Task: estimate the HISS result for Co₂Al₂SiGe in Imma.
Answer: mean density of states in a window of roughly ±0.4 eV centred on EF 0.213 states/eV per atom, spin polarisation of the electronic states near the Fermi level 14.94 % and maximum spin magnetic moment on a single atom 0.826 Bohr magnetons

Q: What does DFT (PBEsol) give for La₃As₂Se in C2/m?
A: The mean density of states in a window of roughly ±0.4 eV centred on EF is 0.350 states/eV per atom.